Computed values

CaY4Si3O13 (space group P-3), (0001) surface
functional: r²SCAN+rVV10
ionisation energy I at the semilocal level: 5.88 eV
depth of the conduction band minimum below the vacuum level in semilocal DFT: 0.39 eV

tetragonal SrCrF$_4$ (space group I4/mcm), (100) surface plane, against: Si
functional: r²SCAN+rVV10
ionisation energy I at the semilocal level: 4.98 eV
depth of the conduction band minimum below the vacuum level in semilocal DFT: 2.39 eV

rhombohedral AlSiSe (space group R$\bar{3}$m), (0001) surface plane, against: TiO2
functional: r²SCAN+rVV10
ionisation energy I at the semilocal level: 5.02 eV
depth of the conduction band minimum below the vacuum level in semilocal DFT: 3.63 eV

monoclinic LaBiO$_4$ (space group P2/c), (11$\bar{1}$) surface plane
functional: r²SCAN+rVV10
remark: about 0.3 eV less on a face of like energy
ionisation energy I at the semilocal level: 7.12 eV
depth of the conduction band minimum below the vacuum level in semilocal DFT: 5.51 eV

GaF3 (space group R-3c), (01-12) surface, against: GaAs
functional: r²SCAN+rVV10
remark: about 1.1 eV less on a face of like energy
ionisation energy I at the semilocal level: 12.16 eV
depth of the conduction band minimum below the vacuum level in semilocal DFT: 6.31 eV

orthorhombic K$_2$MgTe$_2$ (space group Ibam), (010) surface plane
functional: r²SCAN+rVV10
ionisation energy I at the semilocal level: 4.28 eV
depth of the conduction band minimum below the vacuum level in semilocal DFT: 1.32 eV

monoclinic Ac$_2$GaN$_3$ (space group C2/c), (010) surface plane
functional: r²SCAN+rVV10
remark: about 1.3 eV more on a face of like energy
ionisation energy I at the semilocal level: 2.28 eV
depth of the conduction band minimum below the vacuum level in semilocal DFT: 0.18 eV

orthorhombic CsPrTeBr$_2$ (space group Pnma), (101) surface plane, against: GaAs
functional: r²SCAN+rVV10
remark: 4f levels left out
ionisation energy I at the semilocal level: 5.32 eV
depth of the conduction band minimum below the vacuum level in semilocal DFT: 3.09 eV

monoclinic Cs$_8$Pb$_7$SnO$_{12}$ (space group P2$_1$/m), (100) surface plane
functional: r2SCAN
ionisation energy I at the semilocal level: 3.23 eV
depth of the conduction band minimum below the vacuum level in semilocal DFT: 0.61 eV

Li2ZnSnS4 (space group I-4), (102) surface
functional: r²SCAN+rVV10
ionisation energy I at the semilocal level: 6.67 eV
depth of the conduction band minimum below the vacuum level in semilocal DFT: 4.01 eV

triclinic Cs$_4$NbAsS$_3$ (space group P1), (01$\bar{1}$) surface plane
functional: r²SCAN+rVV10
ionisation energy I at the semilocal level: 2.90 eV
depth of the conduction band minimum below the vacuum level in semilocal DFT: 0.90 eV

monoclinic Bi$_2$GaTiVO$_9$ (space group Cm), (010) surface plane
functional: r²SCAN+rVV10
ionisation energy I at the semilocal level: 9.61 eV
depth of the conduction band minimum below the vacuum level in semilocal DFT: 7.85 eV

monoclinic Cd$_5$Zn(OH)S$_5$Cl (space group P2$_1$/m), (001) surface plane
functional: r²SCAN+rVV10
ionisation energy I at the semilocal level: 7.19 eV
depth of the conduction band minimum below the vacuum level in semilocal DFT: 5.45 eV

orthorhombic ZrTiFeNiSb$_2$ (space group I2$_1$2$_1$2$_1$), (102) surface plane
functional: r²SCAN+rVV10
ionisation energy I at the semilocal level: 4.32 eV
depth of the conduction band minimum below the vacuum level in semilocal DFT: 3.64 eV

monoclinic Bi$_5$InO$_6$(NO$_3$)$_4$F$_2$ (space group P2), (001) surface plane, atoms: as cut
functional: r²SCAN+rVV10
ionisation energy I at the semilocal level: 8.59 eV
depth of the conduction band minimum below the vacuum level in semilocal DFT: 5.66 eV

orthorhombic TaVO$_2$F$_6$ (space group Amm2), (010) surface plane
functional: r²SCAN+rVV10
ionisation energy I at the semilocal level: 10.13 eV
depth of the conduction band minimum below the vacuum level in semilocal DFT: 7.08 eV

Cd2(OH)SCl (space group No. 166), (0001) facet
functional: r²SCAN+rVV10
ionisation energy I at the semilocal level: 6.99 eV
depth of the conduction band minimum below the vacuum level in semilocal DFT: 5.73 eV

rhombohedral ZnSn(BO$_3$)$_2$ (space group R$\bar{3}$), (0001) surface plane
functional: r²SCAN+rVV10
remark: about 1.6 eV more on a face of like energy
ionisation energy I at the semilocal level: 6.79 eV
depth of the conduction band minimum below the vacuum level in semilocal DFT: 2.85 eV

half-Heusler LiMgSb (space group F$\bar{4}$3m), (110) surface plane, atoms: as cut
functional: r²SCAN+rVV10
ionisation energy I at the semilocal level: 4.40 eV
depth of the conduction band minimum below the vacuum level in semilocal DFT: 2.93 eV

trigonal In$_2$N$_2$HCl (space group P$\bar{3}$m1), (0001) surface plane
functional: r²SCAN+rVV10
ionisation energy I at the semilocal level: 7.26 eV
depth of the conduction band minimum below the vacuum level in semilocal DFT: 6.42 eV

CuMoO4 (space group P21/m), (001) surface
functional: r²SCAN+rVV10
remark: about 1.2 eV less on a face of like energy
ionisation energy I at the semilocal level: 8.46 eV
depth of the conduction band minimum below the vacuum level in semilocal DFT: 7.23 eV

tetragonal Rb$_2$Li$_2$SeS (space group P4mm), (001) surface plane
functional: r²SCAN+rVV10
ionisation energy I at the semilocal level: 2.56 eV
depth of the conduction band minimum below the vacuum level in semilocal DFT: -0.60 eV

monoclinic Cs$_3$LuH$_6$ (space group C2/m), (010) surface plane
functional: r2SCAN
remark: about 0.6 eV less on a face of like energy
ionisation energy I at the semilocal level: 4.76 eV
depth of the conduction band minimum below the vacuum level in semilocal DFT: 1.61 eV

rhombohedral Sc$_3$AlO$_6$ (space group R$\bar{3}$), (21$\bar{3}$4) surface plane, atoms: as cut
functional: r²SCAN+rVV10
ionisation energy I at the semilocal level: 5.54 eV
depth of the conduction band minimum below the vacuum level in semilocal DFT: 0.56 eV